Crystal, Functional, Shortest bond from adsorbate Ir to surface Al [Å], Shortest bond from adsorbate Ir to surface Ir [Å], Longest Ir-C bond length within the adsorbate [Å], Longest C-C bond length within the adsorbate [Å]
IrCp adsorbed on Al/Ir-terminated IrAl(110), rev-vdW-DF2, 2.41, 2.73, 2.27, 1.45